We ran DFT (r2SCAN) on Ca$_{6}$Ag$_{5}$Sn in Immm and found that its first-neighbor distance r(Ca–Ag) is 3.18 Å and its first-neighbor distance r(Ca–Sn) is 3.22 Å.